Calculated properties

Calculations on AcBr3 (P63/m) with DFT-r2SCAN yield a shear modulus G of 14 GPa and a Young's modulus of 36 GPa. Calculations on KLi4Eu2P4 (Immm) with DFT-r2SCAN yield a shear modulus G of 32.1 GPa and a Young's modulus of 76 GPa. Calculations on hexagonal Cs2K2AuSb (cesium potassium gold antimonide) (P-6m2) with r2SCAN+rVV10 yield a shear modulus G of 9 GPa and a Young's modulus of 23 GPa. Calculations on PrRe4Si2 (Pnnm) with DFT-PBE yield a shear modulus G of 103.1 GPa and a Young's modulus of 269 GPa.